DFT results

According to HSE06, P on N's site in beta-Si3N4 (space group P63/m) (on the N site with 3 Si neighbours at a mean 1.74 Å, net spin 1 μB at charge -1 and 0 μB at charge -2, in a metastable form at charge -2) (remark: one charge is never the lowest (negative U); from an extrapolated curve; such barriers missed their lab check, and real ones can be far lower) has a classical hole-capture energy barrier from the crossing of the configuration-coordinate curves, initial charge -2 of 2.18 eV. At the transition-state theory on r2SCAN+rVV10 level, bis(ethylcyclopentadienyl)ruthenium adsorbed on a full inhibitor layer of diethyl sulfide (bound by Et2S → C4H9S* + ½ H2; 2.7 per nm²) on bare Cu(111) (1.48 nm² cell) (remark: not checked against measurements; with estimated vibrations) shows an Arrhenius desorption activation energy of the intact molecule at 250 °C of 0.54 eV, a log10 A (s⁻¹), molecular desorption, 250 °C of 18.2, a log10 of the rate coefficient for molecular desorption in s⁻¹ at 150 °C of 11.8 and a log10 of the rate coefficient for molecular desorption in s⁻¹ at 250 °C of 13.0. At the r2SCAN+rVV10 level, SiH(NMe2)3 adsorbed on bare CoSi2(111), ending in a Si-Co-Si trilayer (coverage 0.91 per nm², reacted: split into SiC6H18N3 (on Co and Si) and H (on Co), 1 Si-H bond opened) (remark: not checked against measurements; other products may be lower) shows an adsorption energy with surface reaction, referenced to the gas-phase molecule (exothermic negative) of -2.75 eV. At the optB86b-vdW on r2SCAN geometries level, vacancy-mediated tantalum diffusion in nickel monoaluminide (NiAl) (space group No. 221) (Al-site species + V_Al pair, chemical-potential range cut off by elemental precipitation or spontaneous vacancies, stability against other compounds not imposed) (remark: the same calculation in r2SCAN missed its lab check; an upper bound; diffusion in real samples may be far faster) shows a diffusion activation energy at the equilibrium vacancy concentration under Ni-rich conditions of 2.46 eV and a diffusion activation energy at the equilibrium vacancy concentration under Al-rich conditions of 3.52 eV. According to rev-vdW-DF2, a (1 1 0)-oriented surface of molybdenum (Mo) (space group No. 229) (remark: not checked against measurements) has a specific surface energy of 3.06 J/m2. When Mo (bcc, Im-3m) is measured, the mean surface energy is 2.2 J/m². According to PBEsol, a single Ni atom adsorbed on the pristine β-Mo$_{2}$N(001) surface (unreacted on the surface) (remark: the same calculation in r2SCAN+rVV10 missed its lab check) has a −E$_{ads}$, relative to the free atom (positive for stable adsorption) of 4.86 eV. According to HSE06 on r2SCAN geometries, a Zn atom (bonded to 4 O; 3.80 Å from the defect) at an O vacancy holding one H (charge -1; as H on metal; the missing O was bonded to 1 In, 1 Ga and 1 Zn; nearest metals In at 1.6 Å, Ga at 1.7 Å, Zn at 2.5 Å, Zn at 2.7 Å and Ga at 3.7 Å) in am-InGaZnO$_{4}$ (remark: such values missed their lab check; a learned potential made the glass; metals trap two of the electrons, and in HSE06 such forms are almost never as stable as charge +1) has a ⁶⁷Zn quadrupole coupling constant (C_Q) of 21.2 MHz. According to scalar-relativistic r2SCAN, the Zn–Os pair (neutral atoms, isolated) (pair potential normalized to the Coulomb repulsion of the bare nuclei, lowest electronic state obtained) (remark: not checked against measurements; lacks spin-orbit coupling, which matters here) has an interatomic screening function at 1.6 Å separation of 0.000508, an interatomic screening function at 1.8 Å separation of 0.000192, an interatomic screening function at 2 Å separation of 2.52e-05, an interatomic screening function at 2.2 Å separation of -4.76e-05 and an interatomic screening function at 2.4 Å separation of -6.9e-05. According to B3LYP-D4/C-PCM, the aqueous oxidation of the Si-Si bond of SiH2-Si on an edge of a ten-atom cage cut from silicon and capped with H, as on a (100) face (a cluster model of silicon) by HO2⁻ (3 further explicit waters, etchant at 1 mol/L, multistep oxidation) (remark: this method missed its lab check) has an increase in Gibbs energy at 25 °C across the pair of points setting the barrier in ωB97M-V of 57.6 kJ/mol. According to CCSD(T)//ωB97X-D3(BJ), gas-phase dissociative attachment (e + ZrF(OH)$_{3}$ → OH⁻ + ZrF(OH)$_{2}$) (remark: not checked against measurements) has a 0 K thermochemical limit for the reaction of 3.70 eV. At the r2SCAN+rVV10 level, the etch step (*C)3Si(OH) + HBr(g) → (*C)3SiBr + H2O(g) (HBr replacing OH) on OH-functionalized (0001) surface of 4H-SiC (one Si–OH bond per top Si atom) (cell area 0.98 nm²) (remark: this method missed its lab check on barriers; a higher saddle may lie on the way; on the hexagonally stacked one of this polytype's two terraces; the saddle covers only a later part of the step; the saddle may be that of another motion) shows an activation barrier relative to the adsorbed reactants of 2.54 eV, a ΔE$_{TS}$ vs. isolated reactants of 2.23 eV and an effective barrier (largest energy rise from an earlier to a later state along the pathway, including desorption) of 2.54 eV. According to ωB97M-V//PBE0-D3(BJ), the gas-phase reaction cyclo[C(CH3)(SiH3)CHCHCHCH] → cyclo[C(SiH3)CHCHCHCH] + CH3 (remark: not checked against measurements) has a ΔH$_{r}$(T = 298 K) of 302.4 kJ/mol.